{"compound": "initially bare Ru(10-10), after adsorbing 13.1 S per nm²", "system": "0.92 nm² cell", "method": "r2SCAN+rVV10", "remark": "a rebuilt layer, which a real surface needn't reach; from a provisional projection; r2SCAN+rVV10's magnetism here may be an artefact", "⟨ICOHP⟩ of intact Ru–Ru back bonds, before modification, surface Ru sites taking up 2 added S [eV]": -1.57, "average back-bond ICOHP to Ru after surface modification (unbroken bonds, surface Ru with 2 added S) [eV]": -1.41}